Computed values

Task: estimate the r²SCAN+rVV10 result for Mg3VS4 (space group P63/mmc).
Answer: cell volume per atom 17.1 Å³ per atom

Q: What does r²SCAN+rVV10 give for Zn7(CN2)6(OH)F (space group Cm)?
A: The cell volume per atom is 12.7 Å³ per atom.

Task: estimate the r²SCAN+rVV10 result for Hg2PoSe (space group Pmmn).
Answer: cell volume per atom 32.4 Å³ per atom

Q: What does r²SCAN+rVV10 give for Al2ZnAs2Te (space group Cmc21)?
A: The cell volume per atom is 24.4 Å³ per atom.

Q: What does r2SCAN give for Sm2Al3O6N (space group P-421m)?
A: The cell volume per atom is 12.9 Å³ per atom.

Q: What does r²SCAN+rVV10 give for ZrTeSe2 (space group P-1)?
A: The cell volume per atom is 26.2 Å³ per atom.

Task: estimate the r²SCAN+rVV10 result for SnSiAs2 (space group P3m1).
Answer: cell volume per atom 26.0 Å³ per atom

Q: What does r2SCAN give for NbBe2LiO4 (space group P63/mmc)?
A: The cell volume per atom is 8.3 Å³ per atom.

Task: estimate the r²SCAN+rVV10 result for Hg2PoTe (space group P2/m).
Answer: cell volume per atom 34.3 Å³ per atom

Q: What does r2SCAN give for ZnCaO2 (space group P3m1)?
A: The cell volume per atom is 13.1 Å³ per atom.

Q: What does r²SCAN+rVV10 give for HF (hydrogen fluoride) (space group Cmc21)?
A: The cell volume per atom is 8.2 Å³ per atom.

Task: estimate the r2SCAN result for Al2FeMn (space group I4/mmm).
Answer: cell volume per atom 13.4 Å³ per atom

Task: estimate the r2SCAN result for Y8P6N (space group Fm-3m).
Answer: cell volume per atom 23.2 Å³ per atom

Task: estimate the HSE06 result for Hf2GeO6 (space group P42/mnm).
Answer: cell volume per atom 11.4 Å³ per atom

Q: What does r2SCAN give for AuPd3La3PbO10 (space group Pm)?
A: The cell volume per atom is 14.5 Å³ per atom.

Task: estimate the r2SCAN result for GaO (gallium(II) oxide) (space group Pnnm).
Answer: cell volume per atom 14.8 Å³ per atom